PBEsol run on orthorhombic Li2BeH4 (lithium tetrahydridoberyllate) (Pna2_1) finished: calculated band gap = 4.03 eV
HSE06 run on tetragonal ordered Hf0.5Zr0.5O2 (I-4m2) finished: calculated band gap = 5.71 eV